GaAlLa2Ca2S8 in Pm, #6 | SevenNet-l3i5 (machine-learned potential) (remark: doubtful: the cell and its end members may not have kept one structure) | energy of mixing ΔE_mix (reference states: CaLaAlS4 and CaLaGaS4, both in space group P21/m) 0.095 meV atom⁻¹